| Compound | Case | Theory | Remark | Gibbs free energy of activation ΔG‡ at 25 °C for the greatest climb from the reactants or any previously reached minimum [kJ/mol] | log10 of the Eyring rate constant per bond (s⁻¹) at 25 °C and 1 M preassociated etchant |
|---|---|---|---|---|---|
| the aqueous oxidation of the Ge-Si bond of GeH(OH)2-SiH3 (a cluster model of SiGe) by H2O2 with HF | 3 further explicit waters, etchant at 1 mol/L, its parts already together, multistep oxidation | ωB97M-V/SMD//B3LYP-D4 | this method missed its lab check; B3LYP-D4 and ωB97M-V disagree, so the saddle may be misplaced; ωB97M-V's barriers for Ge and SiGe are far above those from measured etch rates | 79.3 | -1.1 |